{"compound": "tetragonal Ba3BeN2Se", "space_group": "P4/mmm", "method": "HISS+SOC", "calculated electronic band gap [eV]": 1.06}